We ran B2GP-PLYP-D3(BJ)//ωB97X-D3(BJ) on the gas-phase dissociative ionization e⁻ + AlCl2(NMe3) → AlCl2 + NMe3⁺ + 2 e⁻ (remark: not checked against measurements) and found that its E_th (thermochemical, 0 K) is 9.14 eV. We ran ωB97X-D3(BJ) on gaseous MoCl4(OEt)⁺ (singlet, cation of: tetrachloro(ethoxo)molybdenum) (remark: the ion is at best metastable) and found that its net atomic charge of molybdenum in the Hirshfeld scheme is 0.83 e, its min. signed Hirshfeld charge on one Cl atom is -0.03 e, its most positive Hirshfeld charge on a single Cl atom is 0.04 e and its net charge on the OC2H5 ligand from Hirshfeld population analysis is 0.18 e.